DFT results

[r²SCAN+rVV10] monoclinic (P21/c) ZrO2 with La on 6.25% of the cation sites, compensating vacancies on 1.56% of the O sites and uncompensated vacancies on 3.12% of the O sites, stress-free, one quasi-random Zr30La2O61 cell: β angle = 98.2 deg, cell volume divided by the number of cation sites = 35.34 Å^3